Calculated properties

formula  system  method  remark  C_Q (e²qQ/h) of ¹⁷O [MHz]  electric field gradient asymmetry parameter
low-density amorphous InGaZnO$_4$ (5.24 g/cm³)  O atom (bonded to 1 In, 1 Ga and 2 Zn; 2.67 Å from the defect) at interstitial H (charge +1; as a hydroxyl; nearest metals Ga at 2.4 Å, Zn at 2.4 Å, In at 3.1 Å, Ga at 3.3 Å and Ga at 3.3 Å)  DFT (r2SCAN)  such values missed their lab check; a learned potential made the glass  2.90  0.50